crystal	space group	case	measured	theory	result
FeCoSi	P-3m1	-	-	PBE	ρ_calc 7.22 g cm⁻³; formation energy with respect to competing phases 49 meV/atom; cohesive energy 5.23 eV per atom; electronic density of states at the Fermi level N(EF) 0.45 per eV per atom
tetragonal Co₂MgP₂	I4/mmm	-	-	r2SCAN	shear modulus μ 77 GPa; Young's modulus E 199 GPa
bismuthinite (bismuth(III) sulfide)	Pnma	-	band gap = 1.3 eV (orthorhombic)	HSE06	theoretical Eg 2.02 eV
Ca2SiTeO6	Cmc21	-	-	r2SCAN	theoretical direct band gap 3.93 eV
rhombohedral Cl₃IrTe₆	R3̄c	-	-	r²SCAN+rVV10	mean atomic volume 29.1 Å³/atom
TiPt4InSi	P4/mmm	-	-	r2SCAN	mean atomic volume 16.0 Å³/atom
monoclinic AsCu₂Eu₂Si	Pc	-	-	r2SCAN	shear modulus μ 41 GPa; Young's modulus E 103 GPa
CuNb2CS2	P3m1	-	-	r2SCAN	mean atomic volume 14.7 Å³/atom
monoclinic Al₄HfO₈	C2/m	-	-	HSE06	mean atomic volume 10.7 Å³/atom
rhombohedral F₁₂Mn₃Rb₂	R3̄m	-	-	r²SCAN+U	mean atomic volume 15.6 Å³/atom
orthorhombic CaMgZn	Pnma	-	-	PBE	mean atomic volume 24.9 Å³/atom
rhombohedral Al₃Co₃FeNi	R3̄m	transition: Curie	-	PBE linear response, mean field	MFA Curie temperature from linear-response Jij 845 K
rhombohedral Gd₂NO₄U	R3m	-	-	r2SCAN	theoretical Eg 0.38 eV
NiZnGe	I4/mmm	-	-	r2SCAN	B0 121 GPa
monoclinic CrMoO₄	C2/m	-	-	r2SCAN	ρ_calc 5.68 g cm⁻³; formation energy with respect to competing phases -16 meV/atom; cohesive energy 5.68 eV per atom
cubic IrMgRuSi	F4̄3m	-	-	r2SCAN	net spin moment 0.00 μB per atom
MnTaO3F	P41	-	-	r²SCAN+U	largest atomic magnetic moment 4.13 μB; magnetization 0.00 T; energy of the lowest non-ferromagnetic order relative to the ferromagnetic state -13 meV per magnetic atom
CsCaCl3	Cmcm	-	-	r²SCAN+rVV10	mean atomic volume 30.3 Å³/atom
tetragonal CoFePd₂	I4/mmm	-	-	r2SCAN	net spin moment 1.48 μB per atom
trigonal Ag₃FeO₉RhSc₃	P3m1	-	-	r²SCAN+U	largest atomic magnetic moment 3.72 μB; energy of the lowest non-ferromagnetic order relative to the ferromagnetic state -268 meV per magnetic atom
monoclinic Ba₃Li₄N₆Sn₂	C2/m	-	-	r²SCANh	mean atomic volume 15.6 Å³/atom
orthorhombic vanadium monoxide (VO)	Pmmn	-	-	r2SCAN	largest atomic magnetic moment 2.05 μB; magnetization 0.00 T; energy of the lowest non-ferromagnetic order relative to the ferromagnetic state -455 meV per magnetic atom
zinc-blende cadmium telluride	F4̄3m	-	density = 5.86 g/cm³ (300 K), cohesive energy = 2.08 eV per atom (zincblende)	r²SCAN+rVV10	ρ_calc 5.75 g cm⁻³; formation energy with respect to competing phases -287 meV/atom; cohesive energy 2.43 eV per atom
cubic BaKMoO₆W	F4̄3m	-	-	r²SCAN+U	ΔHf -2.51 eV per atom
rhombohedral Ac₂CuFeO₆	R3̄	-	-	r2SCAN	largest atomic magnetic moment 3.46 μB; magnetization 0.29 T; absolute DOS spin polarization at EF 100 %; energy of the lowest non-ferromagnetic order relative to the ferromagnetic state 119 meV per magnetic atom
rhombohedral B₂Ba₂MgO₆	R3̄m	-	-	DD-r²SCANH with spin-orbit coupling	theoretical Eg 8.33 eV
trigonal CuEuP₂Zn	P3m1	-	-	r2SCAN	mean atomic volume 18.5 Å³/atom
tetragonal ClLa₄LuS₄	I4/m	-	-	r2SCAN	net spin moment 0.00 μB per atom
tetragonal europium(II) sulfate (EuSO₄)	I4̄2m	-	-	r2SCAN	net spin moment 1.17 μB per atom
trigonal thallium(I) sulfide (Tl₂S)	P31m	-	Tl2S (R-3): band gap = 1.2 eV	HSE06	theoretical Eg 1.35 eV
cubic dipotassium tungstate (K₂WO₄)	Fd3̄m	-	-	r2SCAN	theoretical Eg 5.55 eV
orthorhombic Bi₃Ni	Pnma	-	-	r2SCAN	net spin moment 0.00 μB per atom